When Cu2SiSe3 (space group Imm2) is calculated with r²SCAN, the ω_p is 0.58 eV, the root-mean-square Fermi velocity is 2.28 ×10⁵ m/s, the electrical resistivity times electron MFP is 376 ×10⁻¹⁶ Ω m², the ω_p,min is 0.34 eV, the largest principal value of ω_p is 0.87 eV and the figure of merit ρλ along the optimal transport axis is 178 ×10⁻¹⁶ Ω m².